DFT results

[rev-vdW-DF2] CH₃CHCHC(a) → CH₂CHCHC(a) + H(a) on the Ir(100) facet (remark: this method missed its lab check): activation barrier from the adsorbed reactant = 0.54 eV